DFT results

gas-phase electron-impact dissociative ionization AlI + e⁻ → Al⁺ + I + 2e⁻
functional: ωB97M-V//ωB97X-D3(BJ)
remark: not checked against measurements
thermochemical threshold energy at 0 K: 9.35 eV

I⁻ production by DEA to gas-phase SnBrI with SnBr as the neutral fragment
functional: r2SCAN-D4//ωB97X-D3(BJ)
remark: not checked against measurements
thermochemical threshold energy at 0 K: -0.28 eV